Q: What does HSEsol give for HgCd3Te4 [P-43m]?
A: The E_f is -0.47 eV atom⁻¹.

Task: estimate the r2SCAN result for LiScAs [#194].
Answer: E_f -1.01 eV atom⁻¹

Q: What does r2SCAN give for KCuHfS3 [#63]?
A: The E_f is -1.48 eV atom⁻¹.

Task: estimate the PBE result for Sc2NiGe [#31].
Answer: E_f -0.69 eV atom⁻¹

Q: What does r2SCAN give for RbCd2P3 [#44]?
A: The E_f is -0.18 eV atom⁻¹.

Task: estimate the r2SCAN result for FrAgAt2 [P4/nmm].
Answer: E_f -0.86 eV atom⁻¹

Task: estimate the r2SCAN result for defect chalcopyrite zinc indium telluride.
Answer: E_f -0.51 eV atom⁻¹

Task: estimate the r2SCAN+rVV10 result for Mn2TaAs2F3 [#38].
Answer: E_f -1.48 eV atom⁻¹

Q: What does r2SCAN+U give for sodium nickel dioxide (NaNiO2) [#14]?
A: The E_f is -1.35 eV atom⁻¹.

Q: What does PBE give for KBa2MnTe4Br [#140]?
A: The E_f is -1.12 eV atom⁻¹.

Q: What does r2SCAN give for Li2BeC [P63/mmc]?
A: The E_f is -0.03 eV atom⁻¹.

Q: What does r2SCAN give for ordered GdMg0.4Cd0.6Ag2 [#139]?
A: The E_f is -0.26 eV atom⁻¹.